First-principles data

* MgPdTe (F$\bar{4}$3m, no. 216): r²SCAN relative energy of the PbFCl-type structure 72 meV per atom
* Hf$_5$Ga$_3$ (I4/mcm, no. 140): r²SCAN shear modulus of elasticity 69 GPa, Young's modulus (Y) 175 GPa
* InNb3O9 (P21): r²SCAN net magnetization 0.00 Bohr magnetons per atom
* rock salt potassium fluoride: diffusion Monte Carlo on cohesion (with LDA's fixed nodes, against r2SCAN) ΔE$_{coh}$ (DMC − DFT) 0.01 eV atom⁻¹
* Y-124 (Y124): r2SCAN+Gutzwiller m*/m$_{band}$ (Gutzwiller approximation) 1.08, Gutzwiller rms local moment √⟨m_z²⟩ at the most magnetic site 0.845 μB
* CaLaFeMoO6 (Pc): r2SCAN+U maximum local magnetic moment 3.94 μB, J$_s$ 0.29 T, energy of the lowest non-ferromagnetic order relative to the ferromagnetic state -102 meV per magnetic atom
* Sr$_2$Ca(PO$_4$)$_2$ (R$\bar{3}$m, no. 166): diffusion Monte Carlo on cohesion (with LDA's fixed nodes, against r2SCAN) ΔE$_{coh}$ (DMC − DFT) -0.06 eV atom⁻¹
* CuZnP$_4$O$_{12}$ (C2/c, no. 15): r2SCAN+U maximum local magnetic moment 0.80 μB, J$_s$ 0.00 T, energy of the lowest non-ferromagnetic order relative to the ferromagnetic state -6 meV per magnetic atom